Simulation summary

[r2SCAN meta-GGA] am-InGaZnO4, metal with the most spin at an O vacancy (charge +1) (remark: not checked against measurements; a learned potential made the glass; the isotropic part lacks core polarization; such forms are almost never the stable ones; some sites may ionize in a larger cell): isotropic ⁶⁷Zn hyperfine coupling (mean over 4 sites where that is Zn) = 431 MHz, isotropic ⁶⁷Zn hyperfine coupling (lowest of 4 sites where that is Zn) = 310 MHz, isotropic ⁶⁷Zn hyperfine coupling (highest of 4 sites where that is Zn) = 721 MHz, scatter (1σ) of the isotropic ⁶⁷Zn hyperfine coupling (over 4 sites where that is Zn) = 194 MHz